[r²SCAN] tetragonal LaPb in P4/mmm, nonmagnetic calculation: volume = 31.6 Å³ per atom
[r²SCAN] LuSb2O4Cl in R-3m: density = 6.72 g/cm³, energy above competing phases = 110 meV/atom, cohesive energy = 4.78 eV/atom
[r²SCAN+rVV10] trigonal Cs₂PdBr₆ in P-3m1: formation energy = -1.15 eV per atom
[r²SCAN+rVV10] Rb4Be3P3Br in P-6m2: volume = 30.6 Å³ per atom
[GGA-PBEsol] KCu3Se3 in Pm-3n: formation energy = -0.40 eV per atom
[r²SCAN, of the electrons alone, at long wavelengths] Cs2CaF4 in I4/mmm: refractive index = 1.495, birefringence = 0.005
[Boltzmann equation in PET-MAD, on a structure that the potential relaxed and DFT didn't] tetragonal K₂SnTe₅ in I4/mcm, temperature: 300: share of the lattice thermal conductivity that is tunnelling between modes at 300 K by the Boltzmann equation in a learned potential = 19 %, share of the heat-carrying phonons' scattering that is by four-phonon collisions at 300 K by the Boltzmann equation in a learned potential = 12 %, free path beyond which half of the heat is carried at 300 K by the Boltzmann equation in a learned potential = 10.3 nm
[r²SCAN+rVV10] LiAcPo2 in R-3m: calculated least direct gap = 2.22 eV
[r²SCAN] trigonal Sc₃Sb₂S in P-3m1: volume = 22.7 Å³ per atom
[HSE] trigonal Sc₂CBr₂ in P-3m1: calculated band gap = 1.49 eV
[r²SCAN+rVV10] hexagonal Nb₂CN in P-6m2: volume = 11.1 Å³ per atom
[r²SCAN+rVV10] 2H-CuScO2 in P63/mmc: formation energy = -2.62 eV per atom
[GGA-PBEsol] tetragonal NaGa₂Al₂ in I4/mmm: phonon-limited resistivity at 300 K along the best direction = 7.44 μΩ cm, ratio of the highest to the lowest resistivity by direction = 3.85, phonon-limited resistivity at 77 K by Ziman's formula = 1.42 μΩ cm, rise of the phonon-limited resistivity with temperature at 300 K = 0.37 % per K, Drude lifetime of the electrons at 300 K = 17.8 fs, plasma energy in PBEsol = 5.27 eV
[GGA-PBEsol] tetragonal YZnH in P4/nmm: volume = 16.6 Å³ per atom
[r²SCAN] hexagonal Ti₄AlPN₂ in P-6m2: phonon-limited resistivity at 300 K along the best direction in r2SCAN = 24.36 μΩ cm, ratio of the highest to the lowest resistivity by direction in r2SCAN = 1.07, phonon-limited resistivity at 77 K by Ziman's formula in r2SCAN = 1.41 μΩ cm, rise of the phonon-limited resistivity with temperature at 300 K in r2SCAN = 0.454 % per K, Drude lifetime of the electrons at 300 K in r2SCAN = 23.6 fs, plasma energy in r2SCAN = 2.89 eV
[r²SCAN with independent particles and HSE06's gap] rhombohedral CaNH in R3m, gap: HSE06, wavelength: 589, thickness: 500: electronic permittivity by independent particles = 4.09